Li$_2$PdIn in F-43m, cubic by AM05 -> computed band gap 0.00 eV
ordered Mg$_{0.5}$Zn$_{0.5}$Te in P-4m2, tetragonal, +3% (001) biaxial strain, out-of-plane dimension fixed by DFT-PBEsol -> computed band gap 1.28 eV